DFT results

Calculations on C6H8As2 in P21/c (under 8 GPa pressure) with HSE06+D3(BJ) yield a theoretical band gap of 1.4 eV.
With hybrid DFT (HSE06), we obtain for Hf4Mn2Fe3Co3 in P-1 a theoretical band gap of 0.0 eV.
Calculations on ordered Hf0.8Zr0.2S2 in C2/m (+3% shear, axes [010] and [001]) with evGW0@r2SCAN yield a theoretical band gap of 2.0 eV.
With hybrid DFT (HSE06), we obtain for Pb7Bi2 in P-31m a theoretical band gap of 0.0 eV.